Simulation summary

compound  symmetry  system  functional  remark  result
amorphous InGaZnO4 with a low mass density of 5.53 g cm⁻³  -  O atom (bonded to 1 In, 1 Ga and 2 Zn; 3.07 Å from the defect) at an O vacancy holding one H (charge -1; as H on metal; the missing O was bonded to 2 In, 1 Ga and 1 Zn; nearest metals Zn at 1.9 Å, Ga at 2.0 Å, In at 2.6 Å, In at 2.8 Å and Ga at 3.2 Å)  HSE06 on r2SCAN geometries  such values missed their lab check; a learned potential made the glass; metals trap two of the electrons, and in HSE06 such forms are almost never as stable as charge +1  quadrupole coupling C_Q of ¹⁷O -1.39 MHz
clean GaAs(001)-β2(2×4)  -  reaction AsH3(g) → AsH2* + H* (dissociative adsorption; AsH2 goes to the Ga atom and H to the As atom) at a threefold atom at the trench's edge and the dimer atom that it bears (bare Ga and bare As), 2.55 nm² cell  HSE06-D3(BJ)//r2SCAN+rVV10  r2SCAN+rVV10 missed its lab check on barriers  activation barrier (from the adsorbed state) 1.12 eV; transition-state energy (relative to the separated reactants) 0.25 eV; reverse barrier 1.42 eV
amorphous SiO2 with 4.1 OH per 100 Å² of surface  -  reaction O-[C4H12NSi]* + AlMe3 → O-AlMe2* + [C4H12NSi]Me (AlMe3 = trimethylaluminium) at a full inhibitor layer of bis(dimethylamino)dimethylsilane (bound by SiMe2(NMe2)2 + H* → SiC4H12N* + C2H7N; 2.1 per nm²), less one molecule per cell,, 1.45 nm² cell, gas at 10 Pa  transition-state theory on r2SCAN+rVV10  not checked against measurements; one patch of a glass that a learned potential made; the reference layer relaxed to a lower form; the slab has a lower form; with estimated vibrations  log10 of the prefactor of the reaction from the adsorbed state in s⁻¹ (250 °C) 13.1; log10 of the rate constant of the reaction from the adsorbed state in s⁻¹ (250 °C) -7.4
pristine W(110)  -  surface W atom (bonded to 10 W, and to Cl of the adsorbate; level with the adsorbate-free surface's top heavy atom) beside intact adsorbed MoO2Cl2, coverage 0.88 per nm²  RPBE ΔSCF on r2SCAN+rVV10 geometries  its lab check passed, but had no case like this; partly dissociated, with a bond stretched by over 18%; at best metastable, as a reacted form is lower  core-level W 4f7/2 binding energy (from the Fermi level, calibrated to one measured line) 31.28 eV; core-level W 4f7/2 binding-energy shift (relative to the substrate's own line) -0.11 eV
aqueous reaction of the HF2⁻ ion with Si(OH)3-OB(OH)2 (a model cluster for borosilicate glass) that breaks the Si–O bond  -  3 further explicit waters, etchant at 1 mol/L, an alternative to the lowest path found, associative path  LC-ωPBE-D3(BJ)/SMD//B3LYP-D4  this method missed its lab check  Gibbs energy barrier at 25 °C (largest rise from the reactants or any minimum reached first) 41.5 kJ/mol
process H2O + Si(OH)3(OSiH3) → SiH3(OH) + Si(OH)4 in the aqueous phase  -  undissociated molecules at 1 mol/L in pure water, no explicit solvent  ωB97M-V/C-PCM//B3LYP-D4  checked against only a few measurements  Gibbs energy of reaction at 25 °C 5.4 kJ/mol
amorphous GaZnO_x (Ga/Zn = 2/1)  -  O atom (bonded to 2 Ga and 1 Zn; 3.60 Å from the defect) at interstitial H (charge +1; as a hydroxyl; nearest metals Ga at 2.4 Å, Ga at 2.5 Å, Zn at 2.8 Å, Zn at 2.9 Å and Zn at 3.3 Å)  r2SCAN  such values missed their lab check; a learned potential made the glass; includes a lasting rearrangement of the glass  quadrupole coupling C_Q of ¹⁷O 3.99 MHz; field-gradient asymmetry η 0.58
pristine Mo(110)  -  Cl atom (bonded to 3 Mo of the surface) of the adsorbed product of the step WCl5 → WCl4* + Cl*, coverage 0.89 per nm²  r2SCAN ΔSCF on r2SCAN+rVV10 geometries  its lab check passed, but had no case like this; the product may have lower forms  core-level Cl 2p3/2 binding energy (from the Fermi level, calibrated to one measured line) 199.30 eV
heterogeneous reaction RhF6(gas) + 3 H2(gas) → Rh(solid) + 6 HF(gas)  -  -  RPBE//rev-vdW-DF2  this method missed its lab check, putting depositions too far uphill  electronic reaction energy -7.35 eV; reaction free energy with each gas at 1 bar (200 °C) -8.55 eV; reaction free energy with each gas at 1 bar (300 °C) -8.88 eV; reaction free energy with each gas at 1 bar (400 °C) -9.20 eV
the gas-phase reaction PbI3 → PbI2 + I  -  -  a collision-limit estimate on PBE0-D3(BJ)  not checked against measurements  log10 of an upper bound on the high-pressure rate constant in s⁻¹ (200 °C) 8.4; log10 of an upper bound on the high-pressure rate constant in s⁻¹ (300 °C) 9.8; log10 of an upper bound on the high-pressure rate constant in s⁻¹ (400 °C) 10.7
amorphous HfO2 with 6.7 OH per nm²  -  benzaldehyde adsorbed, 1.19 nm² cell, gas at 10 Pa  transition-state theory on rev-vdW-DF2//r2SCAN+rVV10  not checked against measurements; one patch of a glass that a learned potential made  log10 of the equilibrium fractional coverage by the intact molecule, ignoring reactions (250 °C) -3.8
Pt(111) with 8.4×10¹⁴ F/cm² on its terrace  -  etch step *PtF3 + *F → PtF4(g) (the Pt is an adatom, and takes F from the terrace), 1.07 nm² cell  transition-state theory on rev-vdW-DF2//r2SCAN+rVV10  not checked against measurements; a higher saddle may lie on the way; its electronic state is in doubt; the products lie above the transition state  log10 of the rate constant of crossing the barrier in s⁻¹ (25 °C) 3.4; log10 of the rate constant of crossing the barrier in s⁻¹ (250 °C) 7.2; log10 of the rate constant of crossing the barrier in s⁻¹ (600 °C) 9.3
gaseous CoF(CO)  -  name: carbonylfluorocobalt  ωB97M-V//ωB97X-D3(BJ)  spin-contaminated  change in the anion's energy on relaxing from the neutral's geometry -0.22 eV
solid Co(C7H10N2)2(C8H5F3NO)2 (C7H10N2 has SMILES CN(C)c1ccncc1, C8H5F3NO has SMILES [O-]C(=Cc1ccccn1)C(F)(F)F)  -  molecular crystal, space group P-1, 1 formula unit per primitive cell  r2SCAN-D4//rev-vdW-DF2  the same calculation in rev-vdW-DF2 missed its lab check on differences between like compounds; a free molecule has an imaginary mode  static sublimation energy (no vibrations) 218.4 kJ/mol; sublimation enthalpy at 298 K 213.4 kJ/mol; D4 dispersion part of the static sublimation energy 127.2 kJ/mol
F-adsorbed InP(110) (θ = 5.4 F/nm², initially adsorbate-free surface)  -  1.47 nm² cell  r2SCAN+rVV10  a rebuilt layer, which a real surface needn't reach  number of broken back bonds in the cell 3
atomic N adsorbed on Si/Ti-terminated Ti5Si3(0001)  -  -  r2SCAN+rVV10//rev-vdW-DF2  the same calculation in rev-vdW-DF2 missed its lab check; run without spin, with rev-vdW-DF2's change with spin added; the program warned about an electronic state  formation energy (against NH3(g) and H2(g)) -1.94 eV
insertion channel of the gas-phase SiCl2 + ZrCl4 reaction leading to Zr(SiCl3)Cl3  -  -  ωB97X-D3(BJ)  the bond is only partly broken in the product  reaction entropy at 298 K and 1 bar -156.7 J/(mol K); zero-point contribution to the reaction enthalpy 5.1 kJ/mol
SiH3Cl on Ir(111)  -  -  optB88-vdW//rev-vdW-DF2  the same calculation in rev-vdW-DF2 missed its lab check on binding energies; some starts fell apart, so it may be short-lived  harmonic free energy of adsorption at 10 Pa (200 °C) 0.63 eV; harmonic free energy of adsorption at 10 Pa (300 °C) 0.84 eV; harmonic free energy of adsorption at 10 Pa (400 °C) 1.06 eV
hydroxylated m-ZrO2(-111) with 4.5 bridging OH groups per nm²  -  reaction O-Zr(NMe2)3* + O3 → O-Zr(NMe2)2(NMeCH2-OOOH)* (oxidant's insertion; following O-H* + Zr(NMe2)4 → O-Zr(NMe2)3* + HNMe2; the grafted Zr is bonded to two O of the surface), 1.33 nm² cell  rev-vdW-DF2//r2SCAN+rVV10  not checked against measurements; an electron probably moves on adsorption; the surface has already gained unpaired spins  adsorption energy before reaction (negative if bound) -1.46 eV
β-silicon nitride  -  native N interstitial, net spin 1 μB at charge -2 and 0 μB at charge -3, in a metastable form at charge -2  HSE06  one charge is never the lowest (negative U); an unsure charge correction; such values missed their lab check  effective phonon energy (charge -2, along the -2/-3 configuration coordinate) 51 meV; relaxation energy (charge -3, from the geometry of charge -2) 0.97 eV; Huang Rhys factor (charge -3, from the geometry of charge -2) 15; effective phonon energy (charge -3, along the -2/-3 configuration coordinate) 56 meV; emission width at 0 K (electron capture at charge -2) 0.62 eV
the gas-phase dissociative electron attachment e⁻ + AlMe(OH2) → Al(OH2) + CH3⁻  -  -  B2GP-PLYP-D3(BJ)//ωB97X-D3(BJ)  not checked against measurements; a structure keeps a stray imaginary mode  thermochemical threshold energy at 0 K 2.98 eV
Na + Fe system (two neutral atoms in free space)  -  lowest electronic state found, relative to the separate atoms  scalar-relativistic PBE0  not checked against measurements  interaction energy (0.45 Å apart) 785.5 eV; interaction energy (0.5 Å apart) 569.2 eV; interaction energy (0.6 Å apart) 322.8 eV; interaction energy (0.7 Å apart) 198.8 eV; interaction energy (0.8 Å apart) 127.7 eV; interaction energy (0.9 Å apart) 81.85 eV
α-Al2O3  R-3c  Mg on Al's site next to a vacancy of Al, charge -1, spin 1/2, about C1 symmetry  PBEsol on HSE06 geometries  the ground state is unsure  net spin on all the Al atoms 0.00 electrons; net spin on all the Mg atoms 0.00 electrons; net spin on all the O atoms 1.00 electrons
Ge(100)-p(2×2) (clean, buckled dimers)  -  surface Ge atom (bonded to 3 Ge, and to F of the adsorbate; 0.5 Å below the adsorbate-free surface's top heavy atom) beside reacted NF3 (split into F2N (on Ge) and F (on Ge)), coverage 0.78 per nm²  HSE06 ΔSCF on r2SCAN+rVV10 geometries  a 3p hole stands in for the 3d one; other products may be lower  core-level Ge 3d5/2 binding energy (from the vacuum level of the adsorbate-free surface, calibrated to one measured line) 34.64 eV; core-level Ge 3d5/2 binding-energy shift (relative to the substrate's own line) 0.81 eV